First-principles data

Within PBEsol, the (11-20) surface of LaYAl6 [P-6m2] (9.6 Å film) is found to have a mean distance to the closest neighbouring atom of 2.818 angstrom, a z_max − z_min of the slab's atomic positions of 9.024 angstrom and a shortest interatomic distance of 2.706 angstrom. Within PBEsol, a (110) film of Au5Ag (thickness ≈ 8 Å, indexed as {210} in the underlying cubic cell, Pt substituted for the outermost Au) is found to have a mean distance to the closest neighbouring atom of 2.702 angstrom, an out-of-plane distance between the outermost atoms of 6.691 angstrom and a distance from a substituent to the closest unsubstituted atom of the slab of 2.644 angstrom.